{"formula": "Mg3In2O6", "sg": "C2/m", "xc": "hybrid DFT (HSE06)", "calculated smallest direct band-gap energy Eg,dir [eV]": 4.29, "theoretical density [g/cm³]": 5.32, "energy relative to the most stable decomposition products [meV atom⁻¹]": 91}
{"formula": "La2NSeF", "sg": "I-4m2", "xc": "DFT (r2SCAN)", "calculated smallest direct band-gap energy Eg,dir [eV]": 2.63}
{"formula": "Ga4Se3S", "sg": "P3m1", "xc": "vdW-DF-cx", "calculated smallest direct band-gap energy Eg,dir [eV]": 1.00}
{"formula": "ZnF2", "sg": "C2/m", "xc": "hybrid DFT (HSE06)", "calculated smallest direct band-gap energy Eg,dir [eV]": 6.31, "lab value": "ZnF2 (P42/mnm): band gap = 7.0 eV"}
{"formula": "MgInPO4", "sg": "R-3", "xc": "hybrid DFT (HSE06)", "calculated smallest direct band-gap energy Eg,dir [eV]": 3.76}
{"formula": "SrF2", "sg": "Pnma", "xc": "hybrid DFT (HSE06)", "calculated smallest direct band-gap energy Eg,dir [eV]": 9.42}
{"formula": "Cs4KThP3", "sg": "C2/m", "xc": "hybrid DFT (HSE06)", "calculated smallest direct band-gap energy Eg,dir [eV]": 1.70}
{"formula": "Hg2MoO4", "sg": "P2/c", "xc": "r2SCAN+rVV10", "calculated smallest direct band-gap energy Eg,dir [eV]": 2.45}
{"formula": "Cs2BiNb5O15", "sg": "P4bm", "xc": "hybrid DFT (HSE06)", "calculated smallest direct band-gap energy Eg,dir [eV]": 4.64, "calculated Eg^SOC [eV]": 4.53, "theoretical density [g/cm³]": 5.90, "energy relative to the most stable decomposition products [meV atom⁻¹]": 24}
{"formula": "SrSn2As2", "sg": "P-3m1", "xc": "hybrid DFT (HSE06)", "calculated smallest direct band-gap energy Eg,dir [eV]": 0.27}
{"formula": "RbTaO3", "sg": "R3m", "xc": "DFT (r2SCAN)", "calculated smallest direct band-gap energy Eg,dir [eV]": 3.55}
{"formula": "Rb3Au3Sb2", "sg": "R-3m", "xc": "hybrid DFT (HSE06)", "calculated smallest direct band-gap energy Eg,dir [eV]": 1.69}